Computed values

Bi4V2O11 in Cm, Ce on Bi's site, site 4b at 0 0.16 0 / HSE06 (remark: The perfect crystal gains by a distortion that a defect or a carrier set off in another calculation, so it is probably unstable at 0 K, and these numbers are for the undistorted form) / transition level above valence band (+1/0) 1.67 eV / transition level below conduction band (+1/0) 2.02 eV / transition level above valence band (0/-1) 2.87 eV / transition level below conduction band (0/-1) 0.82 eV
bixbyite indium oxide in Ia-3, vacancy-Ga pair (V(In)–Ga(In)) / PBE0 (remark: the host may rearrange around Ga_In–v_In(+1)) / transition level above valence band (+1/0) 1.21 eV
Ba2Si3O8 (dibarium trisilicate) in P21/c, Al on the Si site, Wyck. 4e, frac. coords [0.47, 0.68, 0.31] / r2SCAN with HSE06 band edges / transition level above valence band (0/-1) 1.25 eV / transition level below conduction band (0/-1) 5.05 eV
hexagonal lanthanum oxide, Al on the La site / r2SCAN / transition level above valence band (+1/0) 0.08 eV / transition level above valence band (0/-1) 4.05 eV